Simulation summary

| Compound | Case | Method | Remark | Result |
|---|---|---|---|---|
| a-Ga-Zn-O (cation ratio Ga:Zn = 5:1) | O atom (bonded to 3 Ga; 3.53 Å from the defect) at interstitial H (charge +1; as a hydroxyl; nearest metals Ga at 2.3 Å, Ga at 2.4 Å, Ga at 2.7 Å, Ga at 2.9 Å and Ga at 3.1 Å) | HSE06 on r2SCAN geometries | such values missed their lab check; a learned potential made the glass | quadrupole coupling C_Q of ¹⁷O 5.34 MHz |
| free-standing HfO$_2$ slab (parent phase: polar orthorhombic Pca21, orientation: (111), cation layers: 6) | polar axis c, with 1 × (OH⁻ added on the positive face and H⁺ added on the negative face), doped with 1 La for Hf and 1 interstitial H per 45 Å² cell, dopants in the outermost cation layer at the polarization's negative face | LDA on r2SCAN+rVV10 geometries | not checked against measurements; sensitive to the arrangement of H | change on doping in the vacuum-level step (polarization's positive face minus polarization's negative face) 0.93 eV |